Task: estimate the DFT-r2SCAN result for C17H14N2O2 [P-1].
Answer: r2SCAN band gap without spin-orbit coupling 2.64 eV

Task: estimate the DFT-r2SCAN result for triclinic Ge1 O3 Rb1 Tl1 [P-1, no. 2].
Answer: r2SCAN band gap without spin-orbit coupling 3.18 eV

Task: estimate the DFT-r2SCAN result for CsInTe2 [C2/c].
Answer: r2SCAN band gap without spin-orbit coupling 1.94 eV
When CsInTe2 (I4/mcm) is measured, the band gap is 2.16 eV.

Task: estimate the DFT-r2SCAN result for monoclinic As1 Ga1 Mg1 [C2, no. 5].
Answer: r2SCAN band gap without spin-orbit coupling 0.33 eV

Task: estimate the DFT-r2SCAN result for cubic Pb1 Rb4 S12 U3 [Im-3m, no. 229].
Answer: r2SCAN band gap without spin-orbit coupling 0.68 eV

Q: What does DFT-r2SCAN give for trigonal F6 Ga1 Mg1 Na1 [P-31c, no. 163]?
A: The r2SCAN band gap without spin-orbit coupling is 7.35 eV.

Q: What does DFT-r2SCAN give for monoclinic C8H8Br2O [P21, no. 4]?
A: The r2SCAN band gap without spin-orbit coupling is 3.84 eV.

Q: What does DFT-r2SCAN give for P2Se7 [P-1]?
A: The r2SCAN band gap without spin-orbit coupling is 1.23 eV.

Q: What does DFT-r2SCAN give for NaNbO2F2 [P21/c]?
A: The r2SCAN band gap without spin-orbit coupling is 3.90 eV.

Task: estimate the DFT-r2SCAN result for orthorhombic lead(II) oxide [Aem2, no. 39].
Answer: r2SCAN band gap without spin-orbit coupling 2.10 eV
As measured, PbO (phase not stated) has a band gap of 2.8 eV.

Task: estimate the DFT-r2SCAN result for rhombohedral As4 S15 Sr9 [R3m, no. 160].
Answer: r2SCAN band gap without spin-orbit coupling 2.23 eV

Task: estimate the DFT-r2SCAN result for Na4ZnP6O18·6H2O [P-1].
Answer: r2SCAN band gap without spin-orbit coupling 5.85 eV

Q: What does DFT-r2SCAN give for hexagonal Mo1 Se2 Te6 W3 [P-6m2, no. 187]?
A: The r2SCAN band gap without spin-orbit coupling is 0.14 eV.

Q: What does DFT-r2SCAN give for monoclinic Cl6 Cs1 K3 Rb2 [C2/m, no. 12]?
A: The r2SCAN band gap without spin-orbit coupling is 5.69 eV.

Task: estimate the DFT-r2SCAN result for monoclinic Na1 S4 Tl1 W1 [P21/m, no. 11].
Answer: r2SCAN band gap without spin-orbit coupling 2.05 eV

Q: What does DFT-r2SCAN give for Ba2UO2(PO4)2 [C2/m]?
A: The r2SCAN band gap without spin-orbit coupling is 2.52 eV.

Task: estimate the DFT-r2SCAN result for Sr6HfO8 [Fm-3m].
Answer: r2SCAN band gap without spin-orbit coupling 4.14 eV

Task: estimate the DFT-r2SCAN result for orthorhombic KMgPO4·6H2O [Pmn21, no. 31].
Answer: r2SCAN band gap without spin-orbit coupling 5.46 eV

Q: What does DFT-r2SCAN give for In3PaF8 [Pm-3m]?
A: The r2SCAN band gap without spin-orbit coupling is 2.29 eV.

Q: What does DFT-r2SCAN give for monoclinic Ba2 O3 Zn1 [C2/c, no. 15]?
A: The r2SCAN band gap without spin-orbit coupling is 3.52 eV.

Task: estimate the DFT-r2SCAN result for SrPbSn2Se4 [P2/m].
Answer: r2SCAN band gap without spin-orbit coupling 0.41 eV

Q: What does DFT-r2SCAN give for tetragonal Cl1 F1 Ra1 [P4/nmm, no. 129]?
A: The r2SCAN band gap without spin-orbit coupling is 6.14 eV.

Q: What does DFT-r2SCAN give for orthorhombic FrOH·H2O [Cmc21, no. 36]?
A: The r2SCAN band gap without spin-orbit coupling is 4.50 eV.

Task: estimate the DFT-r2SCAN result for Sr4SbPO [I4mm].
Answer: r2SCAN band gap without spin-orbit coupling 1.52 eV